DFT results

Compound, Case, Functional, Remark, Result
ZB InP, "P_In–O_P center, charge +3, atom: In with 3 P at 2.50 to 2.51 Å, 2.9 Å from the defect", DFT-r2SCAN, -, ground-state Bader charge of In 0.82 e; change in In Bader charge relative to the perfect crystal 0.00 e
interstitial carbon near the 4H-SiC(112̄0)/SiO₂ interface, "1.3 Å into the amorphous SiO2 from interface 2, bonded to 1 C + 1 H + 1 O + 1 Si at charge +2, bonded to 1 O + 2 Si at charge -2", TASK, one site in one model; one charge is only metastable; includes a wider rearrangement of the stack; the same calculation in HSE06 missed its lab check, position of the -1/-2 charge transition level relative to the valence-band maximum of 4H-SiC 3.52 eV